DFT results

We ran r2SCAN+rVV10 on antipolar orthorhombic Pbca ZrO2 with a europium cation fraction of 12.5% and a compensating oxygen-vacancy concentration of 3.12% of O sites (stress-free, one quasi-random Zr28Eu4O62 cell) and found that its mean Bader net atomic charge on europium is 2.22 e, its mean Bader net atomic charge on zirconium is 2.68 e and its mean Bader net atomic charge on oxygen is -1.35 e.